Calculations on inward diffusive transport of O at the mixed Ni–Si termination of NiSi(010) (axes b < a < c, the most weakly bound atom of an adsorbed layer of 5.2 O atoms/nm² (3 per cell), with the others left on the surface, from its most stable site up to 2.15 Å deep to that 2.15 to 4.3 Å deep) with BEEF-vdW on rescaled rev-vdW-DF2 geometries (remark: not checked against measurements; a whole plane shifted sideways, so it may depend on the slab's size; metastable, as a structure with a displaced host atom lies lower; the saddle leads to a state with a displaced host atom; not the effective barrier, as the route passes a lower minimum that would trap the atom) yield an E_TS − E_IS without zero-point energy of 1.74 eV.
Calculations on diffusion of subsurface C toward the Al/Rh-terminated RhAl(110) surface (1.3 C atoms/nm², from the lowest-energy site at a depth of 2.15–4.3 Å to the lowest-energy site within 2.15 Å below the surface) with rev-vdW-DF2 (remark: not checked against measurements; not the effective barrier, as the route passes a lower minimum that would trap the atom) yield an E_TS − E_IS without zero-point energy of 0.80 eV.
With rev-vdW-DF2, we obtain for F out-diffusion at the Si-terminated tetragonal MoSi2(112) surface (F overlayer of areal density 4.8 nm⁻² (4 atoms per cell), most weakly held atom rising from its optimal site 2.15 to 4.3 Å beneath the surface to its optimal site no more than 2.15 Å beneath it, remainder left adsorbed) (remark: not checked against measurements; metastable, as a structure with a displaced host atom lies lower; not the effective barrier, as the route passes a lower minimum that would trap the atom) an E_TS − E_IS without zero-point energy of 1.11 eV.
With rev-vdW-DF2, we obtain for hydrogen in-diffusion at Ir(111) (most weakly bound atom of a 10.3 atoms/nm² H adlayer (6 per cell), the rest remaining adsorbed, from its most stable subsurface site within 2.15 Å of the surface to its most stable site at a depth of 2.15–4.3 Å) (remark: not checked against measurements; metastable, as a structure with another adatom moved lies lower; not the effective barrier, as the route passes a lower minimum that would trap the atom) an E_TS − E_IS without zero-point energy of 0.30 eV.